With optB88-vdW, we obtain for Ti$_3$Fe$_3$AsP$_2$ in P$\bar{6}$2m, #189 a N(E) within ~0.4 eV of E$_F$ of 0.755 states/eV per atom.
Calculations on Sr$_2$Au$_2$PAs in P$\bar{6}$m2, #187 with r2SCAN meta-GGA yield a lattice parameter a of 4.421 Å and a lattice constant c of 8.504 Å.
Calculations on the (100) surface of Rb2AgPS4 in P-1 (11.5 Å film) with mBEEF (remark: doubtful: it includes the strain energy of another functional's geometry) yield a surface energy γ of 0.24 J/m2.
Calculations on LiEuO$_2$ in Pnma, #62 with r2SCAN meta-GGA yield a largest atomic spin magnetic moment of 6.027 μ_B.
With DFT (PBEsol), we obtain for the (110) surface of Heusler GdPd$_2$In (4.8 Å film) a near-E$_F$ spin polarization of -53.48 % and a largest atomic spin magnetic moment of 6.904 μ_B.
Calculations on Hf$_2$Ge in P$\bar{6}$2m, #189 with vdW-DF-cx yield a N(E) within ~0.4 eV of E$_F$ of 0.539 states/eV per atom.
With r2SCAN+D3(BJ), we obtain for As substituting for Se in ZrPtS2Se2 in P-3m1 (1 in 8) a lattice parameter a of 3.695 Å, a lattice constant c of 11.19 Å, an average nearest-neighbor distance at the 3-coordinate dopant site of 2.458 Å and a ΔV/V (per-atom volumes) of -1.255 %.
With Hartree-Fock, we obtain for CdZn$_5$S$_5$Se in R3, #146 a calculated largest gap near E$_F$ of 9.724 eV and a calculated HOMO-LUMO gap of 9.724 eV.
Calculations on the (001) surface of Pd$_8$AuZn$_2$ in C2/m, #12 (5.9 Å film) with DFT (PBEsol) yield an electron work function of 4.71 eV.
Calculations on the (001) surface of MnNi$_5$Zn$_6$ in Immm, #71 (5.6 Å film) with HISS yield a magnetic moment per atom of 0.35 μ_B/atom.
Calculations on V$_\text{Si}^{0}$ (site 2 of 5) in Sn$_2$Si$_5$ in C2/m, #12 (42-atom cell) with r2SCAN meta-GGA yield an average outward displacement of the defect's nearest neighbors of -0.536 Å and a maximum host-atom displacement Δr$_{max}$ of 1.770 Å.
With PET-MAD-S 1.6 (machine-learned potential), we obtain for Nb substituting for V in L10 VIr in P4/mmm (1 in 16) an energy of substitution of 0.03 eV.